Calculated properties

## ordered Mg0.5Zn0.5Se (#115), Re-for-Zn substitution, atomically ordered alloy
DFT-HSE06 results
remark: a charge may not be stable
highest stable defect charge state: 3 e